Computed values

| Compound | Space group | Method | L* value | a* value | Color parameter b* | C* value in CIELAB color space |
|---|---|---|---|---|---|---|
| YAu6Sn | C2/m | r2SCAN meta-GGA | 87 | -1 | 6 | 6 |
| Ni4Al11 intermetallic | #2 | r2SCAN meta-GGA | 84 | 0.00 | 3 | 3 |
| titanium tantalum carbide TiTa5C6 | #12 | r2SCAN meta-GGA | 72 | 9 | 17 | 19 |
| LaMnSi2 | Cmcm | r2SCAN meta-GGA | 77 | 0.00 | 3 | 3 |